Compound  Space group  Case  Method  Remark  Surface energy γ [J/m2]
aluminum phosphate  Pnma, No. 62  (021) slab  r2SCAN  -  0.84
NaSrNbVO6  I4_122, No. 98  (102) slab  r2SCAN  -  1.14
Fr2SrCdAt6  I4/m  (112) surface  r²SCAN+rVV10  -  0.24
YThCrCoSi4  Pmmn, No. 59  (103) slab  r2SCAN  -  1.54
Mn4OsIr2Ga  I4/mmm, No. 139  (213) slab  r2SCAN  -  2.26
Ti2NbSn  P4_2/mmc, No. 131  (111) slab  r2SCAN  -  1.85
Ta9Ir2Cu  P-3c1  (10-12) surface  r2SCAN  -  3.01
NaRaP  Pnma, No. 62  (102) slab  r2SCAN  -  0.54
Mg2Ti3O8  R-3m, No. 166  (01-12) slab  r2SCAN  -  0.73
magnesium orthosilicate  I4/mmm, No. 139  (103) slab  r2SCAN  perhaps lowered by a distortion  2.01
Li3CaCuTe3  I-4m2, No. 119  (110) slab  r²SCAN+rVV10  -  0.52
Be4Ga2Ge3SiN10  P2_1, No. 4  (10-1) slab  r2SCAN  -  1.59